Crystal; Space group; System; Functional; Result
Ruddlesden–Popper La2Ag2Ti3O10; -; holes; HSE06+SOC; "Seebeck coefficient at 600 K (doping 1e+18 per cm³) 875 μV/K; Seebeck coefficient at 600 K (doping 1e+19 per cm³) 676 μV/K; Seebeck coefficient at 600 K (doping 1e+20 per cm³) 478 μV/K; Seebeck coefficient at 600 K (doping 1e+21 per cm³) 278 μV/K"
CsErS2; R-3m; at 600 K; r2SCAN+rVV10; "cubic forces at classical thermal displacements percent of harmonic 28; four phonon percent of heat carrying phonons scattering 21; tunnelling percent of conductivity 5"